Computed values

- HfTaSi (hafnium tantalum silicide), (100) slab, thickness ≈ 11 Å, indices referred to the ordered cell, Nb substituted for the outermost Ta: BEEF-vdW calculated E_gap 0.00 eV
- Nb3V3CoRh in R3: hybrid DFT (HSE06) incompressibility 226 GPa
- Mn2AlSi in P4/mmm, Sb substituting for Si, 1 in 8: hybrid DFT (HSE06) average DOS within approximately ±0.4 eV of the Fermi level 0.410 states/eV per atom, spin polarisation in the vicinity of the Fermi level -48.01 %, total spin moment per cell 45.34 μB, largest single-site spin moment (m_max) 3.033 μB
- WMo₂AlN₄ (tungsten molybdenum aluminum nitride) in P3m1, trigonal, (11-20) facet, 7.4 Å thick film: DFT-PBEsol workfunction 3.99 eV
- fluorite-type PtSn₂: WC average DOS within approximately ±0.4 eV of the Fermi level 0.356 states/eV per atom
- Ba₃Au₂Ge₄ (barium gold germanide), (001) slab, thickness ≈ 9 Å, indices referred to the ordered cell, Ca substituted for the outermost Ba: HSE03 calculated E_gap 0.00 eV
- Co₃Ag₂Cu₃ intermetallic in Cm, monoclinic: vdW-DF2 average DOS within approximately ±0.4 eV of the Fermi level 1.020 states/eV per atom, spin polarisation in the vicinity of the Fermi level -69.56 %, largest single-site spin moment (m_max) 1.681 μB
- TiGaAl intermetallic in I4₁/amd, tetragonal, Mn_Ti defect, 1-in-8 replacement: DFT-PBEsol average DOS within approximately ±0.4 eV of the Fermi level 0.464 states/eV per atom, spin polarisation in the vicinity of the Fermi level 0.77 %, total spin moment per cell 2.867 μB, largest single-site spin moment (m_max) 2.822 μB
- Hf₄ZrCo₅ intermetallic in P4/mmm, tetragonal, (110) facet, 8.8 Å thick film: hybrid DFT (HSE06) spin polarisation in the vicinity of the Fermi level 8.17 %
- BaAl₂Sn₂ intermetallic in P4/nmm, tetragonal, neutral Sn_Al defect (4-fold site), 30-atom supercell, elemental reference states: r2SCAN+SOC (remark: doubtful: it includes the strain energy of another functional's geometry) energy of formation 0.07 eV
- Hf3IrAu2Al3 in P-62m, (10-10) surface, 5.8 Å film: HISS (remark: doubtful: it includes the strain energy of another functional's geometry) E_surf 2.20 J/m^2
- CdSn₅O₆ (cadmium tin oxide) in Pm, monoclinic: r2SCAN+D3(BJ) volume 17.0 Å^3/atom
- MgRuO₄ (magnesium ruthenium oxide) in P2₁/c, monoclinic, (001) facet, 5.0 Å thick film: DFT-PBEsol electron affinity 5.24 eV
- Al₃GaTi₂O₁₀ (aluminum gallium titanium oxide) in Cm, monoclinic: DFT (r2SCAN) harmonic mean of the directional hole effective masses 1.136 m₀, mixing energy relative to Al₂TiO₅ and Ga₂TiO₅ in the Cmcm structure 5.052 meV per atom
- nine-layer rhombohedral barium ruthenate, As_O defect (site 1 of 2), 1-in-18 replacement: WC average DOS within approximately ±0.4 eV of the Fermi level 0.606 states/eV per atom
- Pt₄CuGa intermetallic in C2/m, monoclinic, (100) facet, 22.0 Å thick film: optPBE-vdW workfunction 5.75 eV